Crystal  Symmetry  System  Functional  Electronic density of states near the Fermi level (within about 0.2 eV) [states/eV per atom]
PdSr2  I4/mcm, #140  (100) slab, 7.4 Å film  SCAN+rVV10  0.463